DFT results

When an In vacancy (VIn) in InGaZnO4 in P2/m, No. 10 (cation-ordered model, 6-fold O-coordinated In site, mean neighbour distance 2.19 Å, spin moment 1 μB at charge -2 and 0 μB at charge -3) is calculated with DD-r2SCAN, the mass-weighted displacement ΔQ between the charge states (-2/-3) is 3.06 amu^½ Å and the largest displacement of an atom between the charge states (-2/-3) is 0.19 Å.

When a near-interface hydrogen interstitial in HfO2/SiO2/strained Si0.75Ge0.25(001) (lattice-matched in plane to Si) (0.6 Å into the amorphous SiO2 from interface 4, the lower (001) face of Si0.75Ge0.25 against SiO2, bonded to 2 Si at charge +1, bonded to 1 Si at charge -1) is calculated with DFT (r2SCAN) (remark: one site in one model; a lower state of another sort isn't counted; its depth differs with its charge; the same calculation in HSE06 missed its lab check), the transition level above valence band of Si0.75Ge0.25 (+1/0) is 0.41 eV.

We ran transition-state theory on r2SCAN-D4//PBE0-D3(BJ) with Lindemann falloff on the gas-phase reaction Al(CH3CH(CH2)CH3)2(acac) → Al(CH3C(O)CHC(CH2)O)(CH3CH(CH2)CH3) + CH3CH(CH3)CH3 (acac: acetylacetonate) (remark: the same calculation in ωB97M-V missed its lab check on main-group rates) and found that its log10 of the rate constant in s⁻¹ (300 °C, in 100 Pa of N2) is -6.5.

We ran DFT-PBEsol on wurtzite GaN alloyed with In at 16.7% of the cation sites (film orientation (0001), +1% biaxial strain, Ga40In8N48 simulation cell, one quasi-random structure) (remark: the same calculation in r2SCAN+rVV10 missed its lab check) and found that its optical permittivity perpendicular to c is 6.41 and its optical permittivity along c is 6.54.

We ran DFT (r2SCAN) on Ga on Si's site in β-Si3N4 in P63/m (in its lowest form at each charge) (remark: the supercell may bias an open shell's anisotropy; not checked against measurements) and found that its slope of the formation energy with tensile biaxial strain in the (001) plane (charge 0) is -207 meV/%, its slope of the formation energy with tensile strain under uniaxial stress along [100] (charge 0, minimum over orientations) is -75 meV/% and its slope of the formation energy with tensile strain under uniaxial stress along [100] (charge 0, maximum over orientations) is -34 meV/%.

In experiments on ZrSi2 (Cmcm), the work function is 3.8 eV (298 K). We ran optB88-vdW//rev-vdW-DF2 on the (001) surface of ZrSi2 in Cmcm (axes: 3.7 × 14.8 × 3.7 Å) (remark: not checked against measurements) and found that its work function is 4.50 eV.

When the reaction Mo(NtBu)2(NMe2)2 → Mo(NtBu)2(NMe2)* + NMe2* (Mo(NtBu)2(NMe2)2 = bis(tert-butylimido)bis(dimethylamido)molybdenum) at a full inhibitor layer of pyridine (bound by pyridine → C5H4N* + ½ H2; 4.6 per nm²) on bare molybdenum(110) (in-plane cell area 1.54 nm², pressure of the gas 10 Pa) is calculated with transition-state theory on r2SCAN+rVV10 (remark: not checked against measurements; from a constrained structure, not a true saddle; the final products' energy is unknown; with estimated vibrations), the log10 of the net rate per site in s⁻¹, ignoring competing reactions (150 °C) is -51.5, the log10 of the net rate per site in s⁻¹, ignoring competing reactions (250 °C) is -43.1 and the log10 of the net rate per site in s⁻¹, ignoring competing reactions (350 °C) is -37.3.

When wurtzite AlN carrying Zn on the cation sublattice at 8.33% site occupancy and O on the anion sublattice at 8.33% site occupancy (zero external stress, single Al44Zn4N44O4 SQS cell, concerted ferroelectric switching via layered hexagonal geometry) is calculated with DFT (r2SCAN) (remark: not checked against measurements), the switching barrier is 235.1 meV per formula unit and the energy of the reversed state relative to the start, with the dopants left in place is 8.5 meV per formula unit.